| Compound | Space group | Method | Magnitude of the Ru spin magnetic moment with spin-orbit coupling [Bohr magnetons] |
|---|---|---|---|
| ZrRuPtIn | F-43m | r²SCAN | 0.83 |